Task: estimate the MACE-MPA-0 (machine-learned potential) result for FePtSb (space group P6̄2m, no. 189).
Answer: E_form 0.10 eV/atom